- ferroelectric o-phase (Pca21) Hf0.5Zr0.5O2 (001) layer between two grounded W (110) contacts, 8 cation planes thick, ordered alloy, bcc W strained to fit the film, single domain, polarization counted from cubic fluorite, with Ge in place of all the outermost cations at its top interface, polarized away from the top interface, planes counted from the interface that the polarization points away from: r2SCAN+rVV10 (remark: not checked against measurements; an interface reacted) density of states at the Fermi level in cation plane 1 0.053 per eV per cation, density of states at the Fermi level in cation plane 2 0.0040 per eV per cation, density of states at the Fermi level in cation plane 3 0.00053 per eV per cation, density of states at the Fermi level in cation plane 4 3.6e-05 per eV per cation, density of states at the Fermi level in cation plane 5 5e-05 per eV per cation, density of states at the Fermi level in cation plane 6 0.00062 per eV per cation
- a shorted capacitor of polar (Pca21) Hf0.5Zr0.5O2 (111) between Pt(111) electrodes, 6 cation planes thick, ordered alloy, fcc Pt strained to fit the film, abrupt single-domain model, polarization counted from cubic fluorite, with 1/2 O removed for each outermost cation at its top interface, polarized toward the top interface, planes counted from the interface that the polarization points away from: r2SCAN+rVV10 (remark: not checked against measurements; an electrode reconstructed) density of states at the Fermi level in cation plane 1 0.031 per eV per cation, density of states at the Fermi level in cation plane 2 0.0021 per eV per cation, density of states at the Fermi level in cation plane 3 0.00012 per eV per cation, density of states at the Fermi level in cation plane 4 0.00018 per eV per cation, density of states at the Fermi level in cation plane 5 0.0032 per eV per cation, density of states at the Fermi level in cation plane 6 0.063 per eV per cation
- shorted capacitor of wurtzite Al0.67Sc0.33N (0001) on Pt(111) and under W-ended WN(0001), 8 cation planes thick, ordered alloy with zigzag chains of the rarer cation, fcc Pt and NiAs-type WN strained to fit the film, abrupt single-domain model, polarized away from the top interface, planes counted from the interface that the polarization points away from: r2SCAN+rVV10 (remark: not checked against measurements) density of states at the Fermi level in cation plane 1 0.046 per eV per cation, density of states at the Fermi level in cation plane 2 0.0048 per eV per cation, density of states at the Fermi level in cation plane 3 0.00056 per eV per cation, density of states at the Fermi level in cation plane 4 6.4e-05 per eV per cation, density of states at the Fermi level in cation plane 5 0.00026 per eV per cation, density of states at the Fermi level in cation plane 6 0.00055 per eV per cation
- hexagonal wurtzite Al0.67Sc0.33N(0001) slab between the Ti-terminated (111) surfaces of two TiN electrodes shorted together, 8 cation planes thick, ordered alloy with zigzag chains of the rarer cation, rock-salt TiN strained to fit the film, abrupt single-domain model, with Sc in place of all the outermost cations at its top interface, polarized away from the top interface, planes counted from the interface that the polarization points away from: r2SCAN+rVV10 (remark: not checked against measurements; the electrode is strained by up to 5.6%) density of states at the Fermi level in cation plane 1 0.25 per eV per cation, density of states at the Fermi level in cation plane 2 0.067 per eV per cation, density of states at the Fermi level in cation plane 3 0.010 per eV per cation, density of states at the Fermi level in cation plane 4 0.0019 per eV per cation, density of states at the Fermi level in cation plane 5 0.00039 per eV per cation, density of states at the Fermi level in cation plane 6 0.0010 per eV per cation
- ferroelectric o-phase (Pca21) HfO2 (001) layer between two grounded Mo (110) contacts, 8 cation planes thick, bcc Mo strained to fit the film, abrupt single-domain model, polarization counted from cubic fluorite, with 1/2 O added for each outermost cation at its top interface, polarized away from the top interface, planes counted from the interface that the polarization points away from: r2SCAN+rVV10 (remark: not checked against measurements) density of states at the Fermi level in cation plane 1 0.056 per eV per cation, density of states at the Fermi level in cation plane 2 0.0034 per eV per cation, density of states at the Fermi level in cation plane 3 0.00020 per eV per cation, density of states at the Fermi level in cation plane 4 1.6e-05 per eV per cation, density of states at the Fermi level in cation plane 5 4.2e-05 per eV per cation, density of states at the Fermi level in cation plane 6 0.00060 per eV per cation
- short-circuited capacitor of wurtzite Al0.67Sc0.33N (0001) between a Pt(111) bottom electrode and a W(110) top electrode, 8 cation planes thick, ordered alloy with zigzag chains of the rarer cation, fcc Pt and bcc W strained to fit the film, abrupt single-domain model, polarized away from the top interface, planes counted from the interface that the polarization points away from: r2SCAN+rVV10 (remark: not checked against measurements; an electrode reconstructed) density of states at the Fermi level in cation plane 1 0.048 per eV per cation, density of states at the Fermi level in cation plane 2 0.0041 per eV per cation, density of states at the Fermi level in cation plane 3 0.00052 per eV per cation, density of states at the Fermi level in cation plane 4 7.2e-05 per eV per cation, density of states at the Fermi level in cation plane 5 0.00025 per eV per cation, density of states at the Fermi level in cation plane 6 0.00051 per eV per cation
- ferroelectric o-phase (Pca21) ZrO2 (001) layer between two grounded Ru (0001) contacts, 8 cation planes thick, hcp Ru strained to fit the film, abrupt single-domain model, polarization counted from cubic fluorite, polarized from bottom to top, with one O moved from the film's outermost layer into the electrode at the top interface, one per 80 Å², neutral cell, planes counted from the interface that the polarization points away from: r2SCAN+rVV10 (remark: not checked against measurements; the electrode is strained by up to 5.5%) density of states at the Fermi level in cation plane 1 0.056 per eV per cation, density of states at the Fermi level in cation plane 2 0.0034 per eV per cation, density of states at the Fermi level in cation plane 3 0.00020 per eV per cation, density of states at the Fermi level in cation plane 4 1.8e-05 per eV per cation, density of states at the Fermi level in cation plane 5 4.9e-05 per eV per cation, density of states at the Fermi level in cation plane 6 0.00057 per eV per cation
- ferroelectric orthorhombic (Pca2_1) Hf0.5Zr0.5O2(111) sandwiched between short-circuited Rh(111) electrodes, 6 cation planes thick, ordered alloy, fcc Rh strained to fit the film, abrupt single-domain model, polarization counted from cubic fluorite, polarized from bottom to top, with one O vacancy just under cation plane 6 from the bottom (by its place in the cubic fluorite), on a site that is fourfold in the bulk, one per 45 Å², neutral cell, planes counted from the interface that the polarization points away from: r2SCAN+rVV10 (remark: not checked against measurements) density of states at the Fermi level in cation plane 1 0.055 per eV per cation, density of states at the Fermi level in cation plane 2 0.0032 per eV per cation, density of states at the Fermi level in cation plane 3 0.00017 per eV per cation, density of states at the Fermi level in cation plane 4 0.00032 per eV per cation, density of states at the Fermi level in cation plane 5 0.0053 per eV per cation, density of states at the Fermi level in cation plane 6 0.11 per eV per cation
- a shorted capacitor of wurtzite Ga0.67Sc0.33N (0001) between Al-ended RhAl(001) electrodes, 8 cation planes thick, ordered alloy with zigzag chains of the rarer cation, CsCl-type RhAl strained to fit the film, abrupt single-domain model, planes counted from the interface that the polarization points away from: r2SCAN+rVV10 (remark: not checked against measurements) density of states at the Fermi level in cation plane 1 0.040 per eV per cation, density of states at the Fermi level in cation plane 2 0.0030 per eV per cation, density of states at the Fermi level in cation plane 3 0.00076 per eV per cation, density of states at the Fermi level in cation plane 4 0.00014 per eV per cation, density of states at the Fermi level in cation plane 5 0.00012 per eV per cation, density of states at the Fermi level in cation plane 6 0.00093 per eV per cation
- IrAl(110)/FE-Hf0.5Zr0.5O2(001) (Pca2_1)/IrAl(110) junction at zero bias (short circuit), 8 cation planes thick, ordered alloy, CsCl-type IrAl strained to fit the film, abrupt single-domain model, polarization counted from cubic fluorite, polarized from bottom to top, with one O moved from the film's outermost layer into the electrode at the top interface, one per 79 Å², neutral cell, planes counted from the interface that the polarization points away from: r2SCAN+rVV10 (remark: not checked against measurements; an electrode reconstructed; the defect may be spread over several sites) density of states at the Fermi level in cation plane 1 0.067 per eV per cation, density of states at the Fermi level in cation plane 2 0.0024 per eV per cation, density of states at the Fermi level in cation plane 3 0.00018 per eV per cation, density of states at the Fermi level in cation plane 4 1.2e-05 per eV per cation, density of states at the Fermi level in cation plane 5 3.3e-05 per eV per cation, density of states at the Fermi level in cation plane 6 0.00041 per eV per cation
- wurtzite Ga0.67Sc0.33N(0001) capacitor with B-terminated TiB2(0001) electrodes under short-circuit boundary conditions, 8 cation planes thick, ordered alloy with zigzag chains of the rarer cation, AlB2-type TiB2 strained to fit the film, single domain, planes counted from the interface that the polarization points away from: r2SCAN+rVV10 (remark: not checked against measurements; the electrode is strained by up to 5.3%; an electrode reconstructed; an interface reacted) density of states at the Fermi level in cation plane 1 0.043 per eV per cation, density of states at the Fermi level in cation plane 2 0.0040 per eV per cation, density of states at the Fermi level in cation plane 3 0.00045 per eV per cation, density of states at the Fermi level in cation plane 4 0.00013 per eV per cation, density of states at the Fermi level in cation plane 5 0.00066 per eV per cation, density of states at the Fermi level in cation plane 6 0.0030 per eV per cation